DFT results

compound  space group  case  theory  remark  result
titanium aluminum carbide (Ti2AlC)  P63/mmc  Mo diffusion via vacancies, substituting for Al, as a complex with a vacant Al site  HSE06 on r²SCAN geometries  not checked against measurements; an upper bound; a hybrid on so coarse a k-mesh is unreliable in a metal; activation energies built on it missed their lab check  in-plane migration barrier, (001) plane 1.01 eV
non-crystalline In–Ga–Zn oxide with [In]:[Ga]:[Zn] = 3:1:2  -  In atom (bonded to 5 O; 3.62 Å from the defect) at an O vacancy (charge +2; the missing O was bonded to 4 In; nearest metals In at 2.0 Å, In at 2.3 Å, In at 2.4 Å, In at 2.4 Å and Ga at 3.3 Å)  DFT (r2SCAN)  not checked against measurements; a learned potential made the glass; includes a lasting rearrangement of the glass; without the cell's charged background, about 0.2 eV higher per unit of positive charge; with the core hole its sign may differ  initial-state In 1s core-level binding energy shift relative to the In average in the defect-free film -0.08 eV; initial-state indium 1s core-electron binding energy minus that of the same atom without the defect -0.32 eV
clean (110) surface of tungsten  -  tetrakis(dimethylamido)zirconium adsorbed on a full inhibitor layer of (dimethylamino)trimethylsilane (bound by SiMe3(NMe2) → SiC5H14N* + ½ H2; 2.0 per nm²), simulation cell cross-section 1.48 nm²  r²SCAN+rVV10  not checked against measurements  non-dissociative adsorption energy (negative if bound) -0.70 eV
dissociation of adsorbed MoOCl3 into adsorbed MoOCl2 and Cl on Mo/N-terminated β-Mo2N(001)  -  -  rev-vdW-DF2  this method puts whole depositions too far uphill  ΔE_r (each adsorbed species calculated separately) 0.20 eV